{"formula": "RuGa3", "sg": "P42/mnm", "case": "(100) surface, 6.4 Å film", "xc": "DFT (LDA)", "workfunction [eV]": 4.45}
{"formula": "YScSi2O7", "sg": "C2", "xc": "DFT (LDA)", "lattice parameter a [angstrom]": 6.642, "b lattice parameter [angstrom]": 8.577, "c [angstrom]": 4.663}
{"formula": "Cu2ZrP2", "sg": "No. 164", "xc": "MS2", "remark": "doubtful: it includes the strain energy of another functional's geometry", "E_form [eV per atom]": -0.64}
{"formula": "half-Heusler TaFeSb(110)", "case": "8.3 Å slab", "xc": "DFT (PBEsol)", "γ_surf [J m⁻²]": 2.31}
{"formula": "Sn2SbCl(11-20)", "sg": "No. 166", "case": "6.7 Å slab", "xc": "hybrid DFT (HSE06)", "workfunction [eV]": 4.37}
{"formula": "BaSi(100)", "sg": "No. 63", "case": "9.9 Å slab", "xc": "r²SCAN+SOC", "workfunction [eV]": 2.75}
{"formula": "1T-LiTiS2(10-10)", "sg": "No. 164", "case": "11.7 Å slab", "xc": "PET-OMat-S (machine-learned potential)", "γ_surf [J m⁻²]": 0.53}
{"formula": "Bi3Sb3Se8S", "case": "two-dimensional (2D) nanosheet", "xc": "SevenNet-0 (machine-learned potential)", "E_form [eV per atom]": -0.34}
{"formula": "HfSnTe3S", "sg": "No. 6", "xc": "LAK", "remark": "doubtful: it includes the strain energy of another functional's geometry", "E_form [eV per atom]": -0.62}
{"formula": "MnZnS2", "sg": "No. 8", "case": "neutral interstitial zinc (Zn_i), 32-atom supercell, elemental reference states", "xc": "DFT (r2SCAN)", "remark": "doubtful: it includes the strain energy of another functional's geometry", "ΔEf [eV]": 2.99}
{"formula": "stishovite (SiO2)", "case": "neutral silicon vacancy (V_Si), calculated in a cell of 24 atoms", "xc": "BLYP", "remark": "doubtful: the moment doesn't fit the electron count, so bands are partly filled on this k-mesh", "total spin moment ms of the cell [μB]": 3.518, "maximum local spin moment [μB]": 0.507}
{"formula": "BaSrNiWO6", "sg": "No. 216", "case": "lanthanum substituting for barium (La_Ba), 1/4 substitution", "xc": "DFT (PBEsol)", "lattice parameter a [angstrom]": 7.926, "average of the 12 shortest interatomic distances from the doping site [angstrom]": 2.731, "relative change in volume per atom [%]": -0.174}
{"formula": "Ru2PAs(100)", "sg": "No. 31", "case": "9.6 Å slab", "xc": "PET-MAD-S 1.6 (machine-learned potential)", "γ_surf [J m⁻²]": 1.53}
{"formula": "InGaAlAs3(11-20)", "sg": "No. 156", "case": "6.2 Å slab", "xc": "DFT (PBE)", "ionization potential [eV]": 5.08}
{"formula": "LaAu2", "case": "(110)-oriented slab, roughly 8 angstroms thick", "xc": "DFT (PBEsol)", "density of electronic states g(E) within roughly 0.2 eV on either side of the Fermi level [states/eV per atom]": 0.750}
{"formula": "C15 HfZn2", "sg": "Fd-3m", "case": "neutral Zn vacancy, 24-atom cell, Hf-rich", "xc": "PET-MAD-S 1.6 (machine-learned potential)", "ΔEf [eV]": 1.52}
{"formula": "YSc2InN4", "sg": "No. 119", "case": "calcium substituting for yttrium (Ca_Y), 1/4 substitution", "xc": "MACE-MPA-0 (machine-learned potential)", "ΔE_sub [eV]": 2.00}
{"formula": "Sn3Ge3N8", "sg": "No. 166", "case": "chromium substituting for germanium (Cr_Ge) (4-fold site), 1/6 substitution", "xc": "DFT (PBEsol)", "remark": "doubtful", "total spin moment ms of the cell [μB]": 1.905}
{"formula": "NiSi2", "sg": "Fm-3m", "case": "(111) surface, 6.3 Å film", "xc": "DFT (r2SCAN)", "remark": "doubtful: it includes the strain energy of another functional's geometry", "γ_surf [J m⁻²]": 1.17}
{"formula": "GaAs(110)", "case": "10.2 Å slab", "xc": "DFT (PBE)", "γ_surf [J m⁻²]": 0.57, "experimental value": "surface energy = 0.73 J/m² (single crystal, (110) face, indentation bend fracture)"}
{"formula": "ε-Au3In(100)", "case": "7.1 Å slab", "xc": "DFT (PBEsol)", "mean nearest-neighbour distance [angstrom]": 2.908, "film thickness t from the outermost nuclear positions [angstrom]": 5.052, "min. internuclear distance [angstrom]": 2.871}
{"formula": "SnF2(001)", "sg": "No. 92", "case": "15.0 Å slab", "xc": "RPBE", "CBM depth below vacuum [eV]": 2.53}
{"formula": "In2TeS", "case": "two-dimensional (2D) nanosheet", "xc": "PBE+D3", "remark": "doubtful: it includes the strain energy of another functional's geometry", "alloy formation energy referenced to the corresponding InS and InTe sheets [meV atom⁻¹]": 4.168}
{"formula": "BaCaF2Cl2", "sg": "No. 74", "xc": "PET-MAD-S 1.6 (machine-learned potential)", "maximum zone-centre vibrational frequency of the computational cell [cm⁻¹]": 339.3}